YSc2Al [P4mm, #99], Pb replacing Al (Pb_Al), 1/8 substitution
functional: DFT (PBEsol)
density of states within about 0.4 eV of the Fermi energy: 1.182 states/eV per atom

MgSc2Hf [P4/mmm]
functional: DFT (PBEsol)
bulk modulus B0: 62 GPa

CuInTe2 [Pmn2_1, #31]
functional: r2SCAN meta-GGA
lattice constant a: 4.423 angstrom
unit-cell parameter b: 8.860 angstrom
c-axis length: 6.216 angstrom
mass per unit volume: 5.911 g/cc
average distance from each atom to its closest neighbor: 2.633 angstrom
mean Cu–neighbor distance (4 nearest neighbors): 2.592 angstrom
experiment: CuInTe2 (chalcopyrite, I-42d): density 6.1 g/cm³

ZrPt8 [C2/m]
functional: r2SCAN meta-GGA
calculated bandgap energy: 0.00 eV

Y8CoAgAu [Cm, #8]
functional: PET-OMat-S (machine-learned potential)
formation energy: -0.25 eV per atom

Y3Mn2Ge7 [Cmmm, #65]
functional: r2SCAN meta-GGA
lattice constant a: 4.233 angstrom
unit-cell parameter b: 25.01 angstrom
c-axis length: 4.244 angstrom

Mg8Rh2Au [C2/m, #12]
functional: MACE-MPA-0 (machine-learned potential)
lowest zone-center optical phonon frequency (negative if imaginary): 41.58 1/cm

CaAg2IrF8 [P2/m]
functional: HSE12s
maximum spin magnetic moment on a single atom: 0.664 μ_B

Y2ZrZn3 [P-3m1]
functional: HSE06 hybrid DFT
calculated bandgap energy: 0.00 eV

(100) Au5Ag2 surface [C2/c, #15], 12.8 Å thin film
functional: r2SCAN meta-GGA
work function φ: 4.89 eV

SiS2 [P2_1/c, #14], In replacing Si (In_Si), 12.5% In doping
functional: DFT-LDA
net spin magnetization integrated over the cell: 0.995 μ_B
maximum spin magnetic moment on a single atom: 0.330 μ_B

(100) TlIn4I5 surface [Immm, #71], 7.2 Å thin film
functional: r2SCAN meta-GGA
ionization potential (IP): 4.83 eV

Nb3W2Mo2 [R-3m], (10-11) surface, 7.7 Å film
functional: optPBE-vdW
work function φ: 4.33 eV

Sr2MgZn4Si3 [P-4m2, #115], neutral missing Sr atom (V_Sr), 30-atom supercell, referenced to the pure elements
functional: r²SCAN+SOC
remark: doubtful: it includes the strain energy of another functional's geometry
E_form: 3.20 eV

MgYAuAg [F-43m, #216]
functional: HSE12+SOC
density of states within about 0.2 eV of the Fermi energy: 0.461 states/eV per atom
average Fermi velocity: 6.586 10⁵ m/s

(100) BaBiS2F surface [P4/nmm, #129], 10.5 Å thin film
functional: HSE06 hybrid DFT
surface energy: 0.50 J/m²